First-principles data

At the r2SCAN meta-GGA level, the (210) surface plane of GaTi2TaO8 (space group Pc, no. 7) shows a surface energy of 1.3 J/m².

According to r2SCAN meta-GGA, the (0001) surface of NaLiInGe (space group P-3m1) has a surface energy of 0.2 J/m².

At the r2SCAN meta-GGA level, the (100) surface of TaNiSn (space group F-43m) (no spin) shows a surface energy of 1.6 J/m².

According to r2SCAN meta-GGA, the (100) surface plane of Co4Pt (space group I4/m, no. 87) has a surface energy of 2.3 J/m².